formula & symmetry & method & elastic constant C$_{44}$ [GPa] & Hill-averaged Poisson ratio & polycrystalline P-wave velocity [km/s] & shear sound speed (polycrystalline) [km/s] & elastic Debye temperature θ$_{D}$ [K] \\
\hline
Ba4MgIn & P4/mmm & PET-MAD-S 1.6 (machine-learned potential) & 9.40 & 0.219 & 2.518 & 1.510 & 136.5 \\
LaYO$_{3}$ & R$\bar{3}$, No. 148 & DFT (r2SCAN) & 48.22 & 0.328 & 5.782 & 2.928 & 387.4 \\